Calculated properties

| compound | space group | case | theory | result |
|---|---|---|---|---|
| Fe3Co4Si | P4/mmm | double counting: fixed, bands: pbesol, kelvin: 600 | PBEsol+DMFT at 600 K with a fixed double counting, paramagnetic | paramagnetic DMFT band gap 0.0 eV; largest screened local moment along one axis from paramagnetic DMFT 2.52 Bohr magnetons; largest single-axis instantaneous local moment from dynamical mean-field theory 2.75 Bohr magnetons |
| half-Heusler ThRhSb | - | - | HSE06 | calculated E_g 1.2 eV |
| La5AgS8 | I-4 | - | r2SCAN | D_calc 5.28 g/cm^3; signed distance to the hull of all other phases (positive above) 28 meV atom⁻¹; atomisation energy per atom 5.54 eV/atom |
| HfMn3 | P3m1 | (11-20) surface | r2SCAN | surface energy γ 1.9 J/m² |
| (10-17)-oriented NaScS2 surface | R-3m | - | r2SCAN | surface energy γ 0.6 J/m² |
| (001)-oriented ThCr2Si2-type LaCo2Si2 surface | - | - | r2SCAN | surface energy γ 1.4 J/m² |
| LaPdP | P6_3/mmc | - | r2SCAN | ΔH_f -1.4 eV/atom |
| Sc3HfN4 | Cmmm | - | r2SCAN | total magnetic moment per atom 0.0 Bohr magnetons per atom |